cleavage of SiH3Cl* into SiH2Cl* + H* on a TaSi2(10-12) slab terminated by Si and pre-covered by 3.9 N(CH3)2 per nm², 1.53 nm² surface supercell by harmonic transition-state theory on rev-vdW-DF2 (remark: this method missed its lab check on clean surfaces' barriers; a pose with a barely broken bond is lower; an adsorbed state may be short-lived; the saddle has no imaginary mode on a rigid slab; the layer rearranges into a higher form than its reference, and a lower one may exist) → log10 k_f(200 °C) in s⁻¹ 10.3, log10 k_f(300 °C) in s⁻¹ 10.4, log10 k_f(400 °C) in s⁻¹ 10.5
a-SiO2 surface, F surface density 4.1 nm⁻², etch step (*O)SiF3 + F(g) → *O• + SiF4(g) (F• breaking the last Si-O back bond, from the Si side; once the site has reacted with 2 HF), four-coordinate silicon site, initial bond distances 1.56, 1.57 and 1.57 Å to fluorine and 1.60 Å to oxygen, 1.45 nm² cell by HSE06-D3(BJ)//r2SCAN+rVV10 (remark: this method missed its lab check on barriers; no saddle was found; one patch of a glass that a learned potential made; one site of one small amorphous model; semilocal DFT tends to lower or remove radicals' barriers; the surface is metastable, as it has a lower form) → overall barrier including desorption (largest rise from any state to a later one) 0.43 eV
a free-standing (101) film of 5 cation layers cut from tetragonal (P42/nmc) HfO2, indexed on a 3.6 × 3.6 × 5.2 Å cell, with 4 × (O added as a peroxide) on each face per 45 Å² cell by r2SCAN+rVV10 (remark: not checked against measurements; it may have no barrier to the lower form; only metastable) → average cation Bader charge in cation layer 1 from the surface (averaged over both surfaces) 2.64 e, average cation Bader charge in cation layer 2 from the surface (averaged over both surfaces) 2.67 e, average cation Bader charge in cation layer 3 from the surface (averaged over both surfaces) 2.68 e
a bilayer of MoSSe (Se-Mo-S from the bottom) on MoSSe (S-Mo-Se from the bottom) in AbA BcB stacking, at +4% biaxial strain, sites lettered from the bottom, anions in capitals by r2SCAN+rVV10 (remark: not checked against measurements) → electron transfer from the bottom layer to the top layer 1.55 ×10¹² cm⁻²
indium gallium oxide (amorphous, 1 In per 2 Ga), Ga atom (with a share of the trapped electrons; neighbours O at 1.88, 1.88 and 1.93 Å; nearest metal Ga at 2.78 Å; 1.5 Å from the defect) at an O vacancy (charge 0; the missing O was bonded to 2 In and 2 Ga; nearest metals Ga at 1.5 Å, In at 1.8 Å, In at 2.2 Å, Ga at 2.5 Å and Ga at 3.7 Å) by LAK ΔSCF on r2SCAN geometries (remark: not checked against measurements; a learned potential made the glass) → Ga 2p core-level binding energy shift relative to the Ga average in the defect-free film -0.17 eV
β-Si3N4(0001) with 6.0 NH2 and 6.0 NH per nm², band of the Si-N stretch of NH2 bonded to Hf and Si (one mode per cell) at the reacting site after the step N-Hf(NH2)(NMe2)2* + NH3 → N-Hf(NH2)2(NMe2)* + HNMe2 (earlier: Hf(NMe2)4 binds at N-H and loses NMe2 as HNMe2, then NH3 replaces the grafted group's NMe2 with NH2, releasing HNMe2), 1.5 nm² cell by r2SCAN+rVV10 (remark: the product may have lower forms) → mean length of the bonds involved in the stretch 1.757 angstrom, Cartesian force constant of the bonded pair projected onto the bond axis 17.1 eV/Å², relative contribution of the named vibration to the band 78 %
Ta_Mo in freestanding 1L MoS2 (2H phase, biaxial strain ε = −2%) by r2SCAN+rVV10+SOC (remark: such values missed their lab check) → charge-state transition level (0/-) referenced to the VBM 0.47 eV, charge-state transition level (0/-) under the CBM 1.45 eV, ε(0/-1) vs. vacuum -5.56 eV
shorted metal-ferroelectric-metal structure of Pca2_1 Hf0.5Zr0.5O2(001) with Mo(110) as top and bottom electrodes, 8 cation planes thick, ordered alloy, bcc Mo strained to fit the film, single domain, polarization counted from cubic fluorite, with Sn in place of all the outermost cations at its top interface, polarized away from the top interface by PBEsol on r2SCAN+rVV10 geometries (remark: not checked against measurements; an interface reacted) → top-interface n-type SBH change from its stoichiometric value 0.79 eV
w-AlN, oxygen–lithium defect pair (O_N–Li_Al), charge 0, spin 1/2, about Cs symmetry, nucleus: N with 3 Al at 1.89 Å and 1 Li at 2.35 Å, with the most spin by r2SCAN on HSE06 geometries → C_Q(¹⁴N) 4.90 MHz, atomic spin population (Voronoi partitioning) 0.667 electrons
a-HfO2/1L-WSe2 heterostructure, Hf atom (bonded to 7 O at 2.05 to 2.54 Å and 1 F at 2.08 Å; bonded to the added F; 3.0 Å into the amorphous HfO2 from the interface) at an O dangling bond (backed by two Hf) with F in place of the O (charge 0; 1.4 Å into the amorphous HfO2 from the interface) in a stack by r2SCAN ΔSCF on HSE06+D3(BJ) geometries (remark: atoms' shifts narrowly missed their lab check; one small model of the interface; the frozen core made Hf's shifts 21% too large in test molecules) → Hf 4f chemical shift relative to the same atom in the absence of the defect 0.24 eV
W (Im-3m, #229), Ar–vacancy complex, Ar coordinated by 14 W by r²SCAN → Bader charge on Ar -0.30 e, Bader atomic volume of argon 13.8 Å³
centrosymmetric orthorhombic (Pbcn) HfO2 with Al dopants on 12.5% and W dopants on 6.25% of the metal sites, relaxed lattice parameters and positions (zero stress), one Hf26Al4W2O64 SQS, no configurational averaging by LDA (remark: not checked against measurements) → energy relative to the polar o-phase (Pca2_1) 25.0 meV per formula unit
diamond cubic Si, bismuth at a substitutional site (Bi_Si), charge 0, spin 1/2, about Td symmetry, nucleus: Si with 3 Si at 2.33 Å and 1 Bi at 2.63 Å, with the most spin, mean of 4 alike by HSE06 (remark: the cell is far too small for this state; the isotropic part lacks core polarization) → Si-29 contact hyperfine constant -4.15 MHz, silicon-29 dipolar hyperfine coupling constant (A∥ − A_iso)/2 -5.24 MHz
Hf-substitutional Sc in freestanding ML 1T-HfS2 by rev-vdW-DF2 (remark: depends on the cell's size; not checked against measurements) → formation energy when neutral (from hcp Sc and hcp Hf) 0.45 eV
3-atom Rh nanocluster on Mo(110) with O occupying threefold hollows in a (2×1) superstructure at 50% of a monolayer, best structure found, including reacted configurations by GGA-PBEsol (remark: the same calculation in r2SCAN+rVV10 missed its lab check; may include a change of the surface itself; it reacts with the surface, and a lower structure may well be missing) → energy per atom to break the cluster up completely into isolated adatoms on the surface 0.38 eV
β-Ga2O3 (C2/m) with substitutional As_Ga at a concentration of 1.6×10²¹ cm⁻³ (4.17% of Ga sites), neutral dopant in a periodic supercell, site coordinated by 6 O, undoped r2SCAN lattice parameters, C_s site symmetry, without SOC by TASK on r2SCAN geometries (remark: not checked against measurements; another form is close in energy, and other methods may prefer it) → E_V(doped) − E_V(undoped) with the host cores aligned -0.036 eV, retained spectral weight at the valence band maximum (VBM) 93 %, As character at the top of the valence band 0.1 %
the aqueous cleavage of the Ta-O bond of TaO(OH)2-OTaO(OH)2 (a cluster model of Ta2O5) by water (helped by NH3), 3 further explicit waters, etchant at 1 mol/L, hydrolysis by ωB97M-V/SMD//B3LYP-D4 (remark: this method missed its lab check; rough, as its top isn't a saddle; the metal has fewer neighbors than in many solids, so may react far more easily than its film; the metal may hold too few waters; ωB97M-V's barriers on metals are below measured ones; forms with a further bridge, which can be much lower, were left out) → gas-phase electronic energy component of the Gibbs free energy of activation at 25 °C 177.3 kJ mol⁻¹, continuum solvation contribution to the Gibbs energy of activation at 25 °C -114.8 kJ mol⁻¹, zero-point energy contribution to the Gibbs free energy of activation at 25 °C 0.8 kJ mol⁻¹, thermal contribution to the activation enthalpy (excluding zero-point energy) at 25 °C -2.9 kJ mol⁻¹
amorphous InGaZnO4 with 6.9 OH per nm², band of the bend of OH bonded to two Zn (mixed with the bend of OH bonded to Ga and In; the lower in wavenumber of 2 such; one mode per cell) at the reacting site after the step O-SiH2(NEt2)* + H2O → O-SiH2(OH)* + HNEt2 (earlier: SiH2(NEt2)2 binds at O-H and loses NEt2 as HNEt2), 1.2 nm² cell by r2SCAN+rVV10 (remark: not checked against measurements; one small patch, and a learned potential made the glass; the product may have lower forms) → IR intensity per cell with the field normal to the surface 7.3 km/mol
thermal ALD of Ni2Al3 on Al-terminated Ni2Al3(10-11) from Ni(acac)2, then AlH3(N(CH3)3), doses: 10 Pa for 2 s then 100 Pa for 10 s, with 5 s purges, acac: acetylacetonate by a mean-field microkinetic model on rev-vdW-DF2 (worse than guessing on published processes) (remark: this model missed its lab check; the precursor already loosens a ligand as it lands; the model has no sink for the precursor's carbon, so any that stays limits growth; saturation is unsure, as dense layers rebuild the surface; the cycles deposit an excess of the co-reactant's metal, with solid Al2O3 favoured; the co-reactant alone keeps depositing its own metal) → net Al growth per cycle at 400 °C 1.1e+07 atoms/nm², net Ni growth per cycle at 400 °C 0.00 atoms/nm²
a Si vacancy near the interface of SiO2 on the polar faces of 4H-SiC (model 3), 0.6 Å into the 4H-SiC from interface 1, the Si face, (0001), of 4H-SiC against SiO2, at a site bonded to 3 C + 1 O, Fermi level at the VBM of 4H-SiC, against Si by r²SCAN (remark: one site in one model; not checked against measurements) → formation energy (q = -1) 8.93 eV
hydroxylated β-Ga2O3(010), with 5.8 terminal OH and 5.8 bridging OH per nm², Zr atom (in C9H17N2Zr; bonded to 2 N and 5 C, and to 3 O of the surface) of the adsorbed product of the step O-H* + ZrCp(NMe2)3 → O-Zr(C5H5)(NMe2)2* + HNMe2, coverage 0.73 per nm² by r2SCAN ΔSCF on r2SCAN+rVV10 geometries (remark: its lab check passed, but had no case like this; its calibration, in a metal, may not carry over; the product may have lower forms; less sure for a transition metal in a compound) → Zr 3d5/2 core-level binding energy (CLBE, from the surface's pre-adsorption vacuum level, aligned to one measured peak) 186.20 eV
Rh (Fm-3m), cleavage through a sheet of Bi on Rh sites in the (111) plane, 4.0 Bi per nm² or 1 per 4 primitive cells of the plane, neutral cell, cut between atomic planes 2.19 Å apart by r²SCAN (remark: not checked against measurements) → Griffith work of fracture after relaxation (both fracture surfaces together) 2.99 J/m²
vacancy-compensated Eu-doped HfO2 in the antipolar Pbca structure, 18.8% Eu on cation sites, 4.69% V_O on O sites, relaxed lattice parameters and positions (zero stress), one Hf26Eu6O61 SQS, no configurational averaging by HSE06 on r2SCAN+rVV10 geometries (remark: not checked against measurements; the polar phase is strongly distorted; a more distorted form of the stress-free polar phase is lower; a more distorted form of the stress-free antipolar phase is lower; 4f levels left out) → energy of the highest filled state with respect to the polar Pca2_1 phase's, with the anions as the alignment reference -0.03 eV, CBO with respect to the polar Pca21 phase, aligned at the anions -0.12 eV
monoclinic ZrO2 (P21/c, #14), silicon–germanium defect pair (Si_Zr–Ge_Zr), charge +1, spin 1/2, about C1 symmetry, nucleus: Zr with 7 O at 2.00 to 2.44 Å, 2.12 Å from the atom with the most spin by DD-PBE0 on HSE06 geometries → e²qQ/h (⁹¹Zr) 40.8 MHz, atomic spin population (Voronoi partitioning) -0.015 electrons